Within r2SCAN+rVV10, a lone Cu adatom on the Ge-alloyed Mo(110) surface, with Ge in 25% of top-layer sites (remark: the added element's arrangement is assumed) is found to have a closest Ge separation at the diffusion saddle point (lowest-barrier hop) of 2.36 angstrom, a height above the topmost atom of the clean surface at the saddle point of the lowest-barrier hop of 1.75 angstrom, a QTAIM (Bader) charge at the saddle point of the lowest-barrier hop of -0.13 e and a magnitude of the adatom's Hirshfeld spin moment at the transition state of the lowest-barrier hop of 0.00 μB.

a single Cu adatom on Cu(100) with Ge in a quarter of its top layer was studied in r2SCAN+rVV10 (remark: the added element's arrangement is assumed), where its shortest distance to an Ge atom at the most stable adsorption site equals 2.35 angstrom, its height h at the preferred adsorption site, above the top atom of the clean surface equals 1.41 angstrom, its Bader charge at the most stable site equals 0.00 e and its absolute Hirshfeld spin moment of the adatom at its most stable site equals 0.00 μB.